Formula	Symmetry	Functional	Remark	E<sub>form</sub> [eV per atom]
HgSnS	P3m1, #156	PBEsol+D3(BJ)	doubtful: it includes the strain energy of another functional's geometry	-0.3